crystal	system	functional	remark	result
amorphous In-Ga-Zn oxide (In:Ga:Zn = 5:1:6)	O atom (bonded to 2 In, 1 Ga and 1 Zn; 2.97 Å from the defect) at an O vacancy holding two H (charge +2; as one H on metal and a hydroxyl; the missing O was bonded to 1 In and 3 Zn; nearest metals Zn at 1.8 Å, In at 2.0 Å, Zn at 2.4 Å, Zn at 2.4 Å and In at 3.6 Å)	HSE06 on r2SCAN geometries	such values missed their lab check; a learned potential made the glass; includes a lasting rearrangement of the glass	quadrupole coupling C_Q of ¹⁷O -1.84 MHz
Hf(OiPr)4 adsorbed on bare Mo(110)	adsorbed as the whole molecule, 0.65 per square nanometre	r2SCAN+rVV10	-	net Bader charge on the adsorbate -0.56 e; work function change on adsorption -1.33 eV
loss of Cl⁻ from MoCl3 on gas-phase electron attachment to leave neutral MoCl2	-	B2GP-PLYP-D3(BJ)//ωB97X-D3(BJ)	not checked against measurements	thermochemical threshold energy at 0 K 0.48 eV
gas-phase dissociative ionization e⁻ + ZnMe2(NMe3) → ZnMe2⁺ + NMe3 + 2 e⁻	-	B2GP-PLYP-D3(BJ)//ωB97X-D3(BJ)	not checked against measurements	thermochemical threshold energy at 0 K 9.33 eV